First-principles data

ordered MoS0.5Se1.5 (space group P3m1, #156) / HSE06 / calculated widest gap near the Fermi level: 1.274 eV / calculated gap between filled and empty levels: 1.274 eV